compound & system & method & remark & initial-state O 1s binding-energy shift (relative to its element's mean in the defect-free film) [eV] & initial-state O 1s binding-energy shift (relative to the same atom without the defect) [eV] \\
\hline
amorphous InGaZnO₄ generated with a cooling rate of 270 K/ps & O atom (bonded to 3 Ga; 3.72 Å from the defect) at interstitial H (charge -1; as a hydroxyl; nearest metals Ga at 2.3 Å, Ga at 2.6 Å, In at 2.9 Å, Ga at 2.9 Å and Zn at 3.0 Å) & DFT (r2SCAN) & not checked against measurements; a learned potential made the glass; metals trap two of the electrons, and in HSE06 such forms are almost never as stable as charge +1; includes a lasting rearrangement of the glass; without the cell's charged background, about 0.2 eV higher per unit of positive charge; with the core hole its sign may differ & -0.23 & -0.02 \\